Within r²SCAN, LaIrC2 (P41) is found to have an E_form of -0.4 eV atom⁻¹.